First-principles data

According to HSE06, CsRbSiTe3 (space group C2/m, #12) has a theoretical direct band gap of 1.78 eV, a theoretical Eg (with SOC) of 1.66 eV and a theoretical minimum vertical band gap in the presence of SOC of 1.71 eV.
At the HSE06 level, C10H9BrO5 (space group P-1) shows a theoretical direct band gap of 3.78 eV and a theoretical Eg (with SOC) of 3.67 eV.